YTiNbO<sub>6</sub> [P2<sub>1</sub>/c, no. 14] by DFT-r2SCAN → elastic constant (C44) 68.4 GPa, elastic constant (C55) 73.2 GPa, elastic constant (C66) 102 GPa, elastic constant (C15) 4.2 GPa, elastic constant (C25) 4.9 GPa, elastic constant (C35) 0.6 GPa
KNaPtF<sub>6</sub> [P312, no. 149] by DFT-r2SCAN → mean electron mass 13.00 m_e
Pt<sub>3</sub>Ga<sub>2</sub>S<sub>2</sub> [R-3m, no. 166] by DFT-r2SCAN → colour CIELAB (L*) 74, colour CIELAB (a*) -1, colour CIELAB (b*) 11, colour CIELAB (C*) 11
ErCu3O2(SeO3)2Cl francisite by DFT-r2SCAN → hole mass (along b) 1.0 m_e, hole mass (along a) 2.6 m_e, hole mass (along c) 12 m_e
C<sub>12</sub>H<sub>14</sub>Br<sub>2</sub>CuN<sub>2</sub> [P2<sub>1</sub>/c, no. 14] by r2SCAN+rVV10 → mean Bader basin volume (N) 12.3 Å³, mean Bader basin volume (H) 6.6 Å³, mean Bader basin volume (Cu) 12.2 Å³, mean Bader basin volume (C) 10.3 Å³, mean Bader basin volume (Br) 36.0 Å³
ZrNb<sub>3</sub>S<sub>6</sub> [P6<sub>3</sub>22, no. 182] by DFT-r2SCAN → states at the Fermi level 0.088 per eV per atom
LiBaP [P-6m2, no. 187] by r2SCAN+rVV10 → electron density of states mass 0.35 m_e, effective density of conduction states at 300 K 5.2e+18 per cm³, distance to the next conduction band 1.90 eV, hole mass 0.32 m_e, hole density of states mass 0.59 m_e, effective density of valence states at 300 K 1.1e+19 per cm³
Y<sub>2</sub>Zn<sub>2</sub>Se [R-3m, no. 166] by DFT-r2SCAN → width of hyperbolic range 0.00 eV, mean interband ε2 from 800 to 2500 nm 22
YPdSb2 [P4/nmm] by DFT-r2SCAN → states at the Fermi level per eV per atom of its element (Y 4d) 0.57, states at the Fermi level per eV per atom of its element (Pd 4d) 0.41, states at the Fermi level per eV per atom of its element (Sb 5s) 0.032, states at the Fermi level per eV per atom of its element (Sb 5p) 0.50
Ca<sub>3</sub>Ir<sub>3</sub>Zn [Cmcm, no. 63] by DFT-r2SCAN → absorption of a small sphere in water (400 to 700 nm) 17 μm²/μm³, absorption of a small sphere in water (700 to 1350 nm) 6.4 μm²/μm³
ZrPt2Cu [Pmmn] by DFT-r2SCAN → interband ε2 (0.5 eV) 22, interband ε2 (0.75 eV) 28, interband ε2 (1 eV) 22, interband ε2 (1.25 eV) 19, interband ε2 (1.5 eV) 22, interband ε2 (2 eV) 23
FeCo<sub>5</sub>Al<sub>6</sub> [Cmmm, no. 65] by DFT-r2SCAN → states at the Fermi level 0.18 per eV per atom